DFT results

1. Fe3RuZn12 (space group Amm2): hybrid DFT (HSE06) (remark: not the ground state; doubtful: it includes the strain energy of another functional's geometry) E_mix (ref. RuZn3 and FeZn3, both I4/mmm) -28.19 meV atom⁻¹